Simulation summary

- HfTi2PdNi3P4 (space group #6), (001) in-plane biaxial strain of -2%: r2SCAN meta-GGA DOS within ~0.4 eV of EF 0.326 states/eV per atom, ΔE vs. the undeformed cell 10.97 meV atom⁻¹, half-trace of the in-plane stress tensor (compression negative) -6.412 GPa